Calculations on an iron atom occupying a hafnium lattice site in ordered Hf₀.₅Zr₀.₅O₂ in No. 7 (net spin 4 μB at charge +2 and 5 μB at charge +1, in a metastable form at charge +1) with HSE06 hybrid DFT (remark: the same atoms are lower as another defect; a lower electronic state was found; such energies were too low in their lab check) yield a vertical emission energy if radiative (electron capture at charge +2) of 3.71 eV.
Calculations on C on Al's site next to a vacancy of O in α-Al2O3 in R-3c (net spin 0 μB at charge +3 and 1 μB at charge +2, in a metastable form at charge +3) with HSE06 hybrid DFT (remark: one charge is never the lowest (negative U); such energies were too low in their lab check) yield a vertical emission energy if radiative (electron capture at charge +3) of 2.55 eV, a vertical photoionization energy (electron release from charge +2) of 7.13 eV, a vertical emission energy if radiative (hole capture at charge +2) of 0.99 eV and a vertical photoionization energy (hole release from charge +3) of 5.56 eV.
With r2SCAN meta-GGA, we obtain for C on O's site in monoclinic ZrO2 in P21/c (on the O site with 4 Zr neighbours at a mean 2.21 Å, net spin 0 μB at charge 0 and 1 μB at charge -1, in a metastable form at charge 0) (remark: one charge is never the lowest (negative U); a lower electronic state was found; the host also self-traps holes; such energies were too low in their lab check) a vertical emission energy if radiative (hole capture at charge -1) of 0.22 eV.
Calculations on a substitutional yttrium atom in cubic diamond (C) (net spin 1 μB at charge +2 and 0 μB at charge +1) with HSE06 hybrid DFT (remark: may be a broken-symmetry spin state; the spin is unsure; such energies were too low in their lab check) yield a vertical emission energy if radiative (electron capture at charge +2) of 4.82 eV and a vertical photoionization energy (hole release from charge +2) of 0.47 eV.
With HSE06 hybrid DFT, we obtain for a cobalt atom occupying an yttrium lattice site in C-type Y₂O₃ (on the Y site with 6 O neighbours at a mean 2.28 Å, net spin 3 μB at charge +1 and 4 μB at charge 0, in a metastable form at charge +1) (remark: the same atoms are lower as another defect; such energies were too low in their lab check) a vertical emission energy if radiative (electron capture at charge +1) of 3.75 eV.
Calculations on Cl on C's site next to interstitial F in 4H-SiC in P63mc (on the hexagonal site of C, net spin 1 μB at charge +1 and 0 μB at charge 0) with HSE06 hybrid DFT (remark: such energies were too low in their lab check) yield a vertical emission energy if radiative (electron capture at charge +1) of 0.35 eV, a vertical photoionization energy (electron release from charge 0) of 1.04 eV, a vertical emission energy if radiative (hole capture at charge 0) of 2.10 eV and a vertical photoionization energy (hole release from charge +1) of 2.79 eV.
Calculations on a bismuth atom occupying an aluminum lattice site in rhombohedral LaAlO₃ (net spin 0 μB at charge +2 and 1 μB at charge +1) with DD-r2SCAN (remark: one charge is never the lowest (negative U); such values missed their lab check) yield a vertical emission energy if radiative (electron capture at charge +2) of 1.16 eV, a vertical photoionization energy (electron release from charge +1) of 4.02 eV, a vertical emission energy if radiative (hole capture at charge +1) of 2.23 eV and a vertical photoionization energy (hole release from charge +2) of 5.08 eV.
With HISS, we obtain for B on N's site in BN in F-43m (net spin 0 μB at charge +2 and 1 μB at charge +1) (remark: a lower electronic state was found; the spin is unsure; such values missed their lab check) a vertical emission energy if radiative (electron capture at charge +2) of 4.81 eV and a vertical photoionization energy (hole release from charge +2) of 1.84 eV.
Calculations on a magnesium atom occupying a silicon lattice site paired with silicon on the nitrogen site in β-Si₃N₄ (on the N site with 3 Si neighbours at a mean 1.73 Å, net spin 1 μB at charge 0 and 0 μB at charge -1, in a metastable form at charge -1) with HISS (remark: such values missed their lab check) yield a vertical emission energy if radiative (electron capture at charge 0) of 1.27 eV, a vertical photoionization energy (electron release from charge -1) of 3.12 eV, a vertical emission energy if radiative (hole capture at charge -1) of 3.51 eV and a vertical photoionization energy (hole release from charge 0) of 5.35 eV.
With DD-r2SCAN, we obtain for the hydrogen interstitial in Ga1 P1 (net spin 0 μB at charge +1 and 1 μB at charge 0, in a metastable form at charge +1) (remark: one charge is never the lowest (negative U); such values missed their lab check) a vertical emission energy if radiative (electron capture at charge +1) of 0.79 eV, a vertical photoionization energy (electron release from charge 0) of 1.58 eV, a vertical emission energy if radiative (hole capture at charge 0) of 0.78 eV and a vertical photoionization energy (hole release from charge +1) of 1.56 eV.
With HISS, we obtain for a vacancy of Si in ZrSiO4 in I41/amd (net spin 1 μB at charge -1 and 0 μB at charge -2, in a metastable form at charge -2) (remark: one charge is never the lowest (negative U); such values missed their lab check) a vertical emission energy if radiative (electron capture at charge -1) of 1.10 eV, a vertical photoionization energy (electron release from charge -2) of 5.34 eV, a vertical emission energy if radiative (hole capture at charge -2) of 2.08 eV and a vertical photoionization energy (hole release from charge -1) of 6.32 eV.
With HISS, we obtain for a cobalt atom occupying a hafnium lattice site in Hf1 O4 Si1 in No. 141 (net spin 4 μB at charge -1 and 3 μB at charge -2) (remark: such values missed their lab check) a vertical emission energy if radiative (electron capture at charge -1) of 4.34 eV, a vertical photoionization energy (electron release from charge -2) of 6.53 eV, a vertical emission energy if radiative (hole capture at charge -2) of 1.68 eV and a vertical photoionization energy (hole release from charge -1) of 3.87 eV.